Calculated properties

Formula	Symmetry	Theory	Remark	Result
gadolinium indium oxide (Gd3In5O12)	P31m, #157	r2SCAN meta-GGA	the magnetic order is undecided	maximum on-site magnetic moment 6.87 μB; saturation magnetisation μ_0M_s 0.29 T; FM stabilisation energy against the most favourable competing order -3 meV per magnetic atom
manganese aluminum carbide (Mn20Al3C6)	C2, #5	r2SCAN meta-GGA	-	maximum on-site magnetic moment 3.09 μB; saturation magnetisation μ_0M_s 0.00 T; abs(P(EF)) 0.00 %; FM stabilisation energy against the most favourable competing order -77 meV per magnetic atom
cobalt carbide (Co3C2)	Pnma, #62	r2SCAN meta-GGA	-	maximum on-site magnetic moment 1.05 μB; saturation magnetisation μ_0M_s 0.00 T; abs(P(EF)) 0.00 %; FM stabilisation energy against the most favourable competing order -19 meV per magnetic atom
MnScInAlO6	P3m1, #156	r2SCAN meta-GGA	the magnetic order is undecided	maximum on-site magnetic moment 3.07 μB; saturation magnetisation μ_0M_s 0.00 T
NbV2O6	P21	r2SCAN+U	the magnetic order is undecided	maximum on-site magnetic moment 1.45 μB; saturation magnetisation μ_0M_s 0.00 T; FM stabilisation energy against the most favourable competing order 0.0 meV per magnetic atom
AlIrO3	P21/c	r2SCAN meta-GGA	the magnetic order is undecided	maximum on-site magnetic moment 0.17 μB; saturation magnetisation μ_0M_s 0.00 T; abs(P(EF)) 0.00 %; FM stabilisation energy against the most favourable competing order -3 meV per magnetic atom
yttrium ruthenium oxide (Y2RuO5)	Pnma, #62	r2SCAN meta-GGA	-	maximum on-site magnetic moment 1.01 μB; saturation magnetisation μ_0M_s 0.00 T; FM stabilisation energy against the most favourable competing order -2 meV per magnetic atom
Bi2MnHfS6	Pmn21	r2SCAN+rVV10	-	maximum on-site magnetic moment 4.24 μB; saturation magnetisation μ_0M_s 0.00 T; FM stabilisation energy against the most favourable competing order -16 meV per magnetic atom